Computed values

Q: What does BEEF-vdW give for the (010) surface plane of monoclinic NiAgSe3 [#12] (17.3 Å thick film) (remark: doubtful: it includes the strain energy of another functional's geometry)?
A: The E_surf is 0.70 J/m2.

Task: estimate the DFT (r2SCAN) result for the (100) surface plane of tetragonal ordered Mg0.4Zn0.6S [#119] (3.9 Å thick film).
Answer: E_surf 0.49 J/m2

Q: What does MS1 give for the (10-10) surface plane of hexagonal Mg3Ir2RhGa3 [#189] (12.6 Å thick film) (remark: doubtful: it includes the strain energy of another functional's geometry)?
A: The E_surf is 1.72 J/m2.

Q: What does PBEsol+SOC give for the (001) surface of Nb6Mn5Ru [Immm] (6.5 Å film)?
A: The E_surf is 2.88 J/m2.

Q: What does DFT (PBEsol) give for the (010) surface plane of orthorhombic Ce2Ni2Sn [#71] (5.8 Å thick film)?
A: The E_surf is 1.28 J/m2.

Task: estimate the PET-OMat-S (machine-learned potential) result for the (100) surface plane of tetragonal CaMgSi2P4 [#82] (15.8 Å thick film).
Answer: E_surf 0.75 J/m2

Q: What does hybrid DFT (HSE06) give for the (001) surface plane of monoclinic Y3Sc2 [#15] (12.4 Å thick film) (remark: doubtful: it includes the strain energy of another functional's geometry)?
A: The E_surf is 1.25 J/m2.

Task: estimate the r²SCAN+rVV10 result for the (110) surface plane of tetragonal VRh [#123] (15.3 Å thick film).
Answer: E_surf 3.09 J/m2